DFT results

Q: What does PET-OMat-S+D3(BJ) (machine-learned potential) give for Al₂InGa₉N₁₂ (P31m, No. 157)?
A: The shear modulus (Hill average) is 108.1 GPa, the Young's modulus (Hill average) is 268.8 GPa, the highest zone-centre vibration of the computed cell is 735.3 cm⁻¹, the energy of mixing from InGa3N4 and AlGa3N4 in the P3m1 structure is -12.76 meV/atom, the Poisson's ratio (Hill average) is 0.244 and the Vickers hardness (empirical estimate) is 16.32 GPa.

Task: estimate the DFT-r2SCAN result for Ag₂LiZn (P4/mmm, No. 123) (remark: doubtful).
Answer: density of states within about 0.4 eV of the Fermi level 0.305 states/eV per atom and energy of mixing from AgZn and AgLi in the Pm-3m structure -43.00 meV/atom

Task: estimate the DFT-r2SCAN result for a (110) film of TaC (about 8 Å thick).
Answer: work function 4.2 eV

Q: What does DFT-PBE give for the (010) surface of Na2ZnGeO4 (C2/m) (4.5 Å film)?
A: The mean distance to the nearest neighbour is 1.957 Å, the distance between the film's outermost nuclei is 3.769 Å and the shortest distance between two atoms is 1.724 Å.

Task: estimate the DFT-PBEsol result for the (010) surface plane of ordered Sc₀.₆Al₀.₄N (Immm, No. 71) (8.8 Å thick film).
Answer: surface energy 1.2 J/m²

Q: What does PBE+D3 give for the (001) surface plane of tetragonal gamma-lithium metaaluminate (9.4 Å thick film)?
A: The ionization potential is 6.4 eV.

Task: estimate the RPBE result for indium on the zinc site (In_Zn) (7-fold site) in SrHfZn₄Sb₄ (P2/m, No. 10) (25% In-doped).
Answer: density of states within about 0.4 eV of the Fermi level 0.381 states/eV per atom

Q: What does DFT-PBEsol give for the (110) surface of rock-salt RbBr (Fm-3m) (7.3 Å film)?
A: The ionization potential is 5.3 eV.

Task: estimate the DFT-r2SCAN result for MgSnZn6O8 (Cm).
Answer: volume 13 Å³ per atom

Q: What does rVV10 give for a free-standing 2D crystal of ordered Sn₀.₂₅Ge₀.₇₅S₀.₅Se₀.₅ (Pm, No. 6) (1-layer)?
A: The energy of formation is -0.3 eV per atom.

Q: What does AM05 give for the (001) surface plane of zirconium disilicide (Cmcm, No. 63) (5.5 Å thick film)?
A: The work function is 4.1 eV.
Measurements on ZrSi2 (Cmcm) find a work function of 3.8 eV (298 K).

Task: estimate the DFT-PBEsol result for CdZn3O4 (Cm) (remark: doubtful: the gap is so narrow that the bands may be inverted).
Answer: mean electron mass 0.07 electron masses